Q: What does r²SCAN+rVV10 give for Nd-doped tetragonal (P42/nmc) ZrO2 with Nd on 6.25% of cation sites and compensating vacancies on 1.56% of O sites (clamped to the polar phase's (001) plane at +2% biaxial strain, in its own lowest orientation, one quasi-random Zr30Nd2O63 cell) (remark: the tetragonal cell is distorted, and is tetragonal only on average)?
A: The Nd effective coordination number is 7.5, the mean bond distance of Nd to its bonded neighbours is 2.403 Å, the Zr effective coordination number is 6.1, the mean bond distance of Zr to its bonded neighbours is 2.135 Å, the O effective coordination number is 3.1 and the mean bond distance of O to its bonded neighbours is 2.146 Å.

Task: estimate the r²SCAN+rVV10 result for polar orthorhombic (Pca21) HfO2 with Nd on 6.25% of the cation sites and compensating vacancies on 1.56% of the O sites ((111) film at +2% biaxial strain, one quasi-random Hf30Nd2O63 cell).
Answer: Nd effective coordination number 6.5, mean bond distance of Nd to its bonded neighbours 2.362 Å, Hf effective coordination number 6.5, mean bond distance of Hf to its bonded neighbours 2.137 Å, O effective coordination number 3.3 and mean bond distance of O to its bonded neighbours 2.144 Å

Q: What does r²SCAN+rVV10 give for (Nd, F) co-doped rutile TiO2 with 1 Nd replacing Ti and 1 F replacing O in 8 formula units (lowest arrangement found, stress-free, space group P1) (remark: not checked against measurements; the rutile cell is partly reconstructed)?
A: The effective coordination number (ECoN) of Nd is 6, the maximum Nd displacement from the ideal position is 0.48 Å, the maximum O displacement from the ideal position is 0.52 Å and the maximum F displacement from the ideal position is 0.28 Å.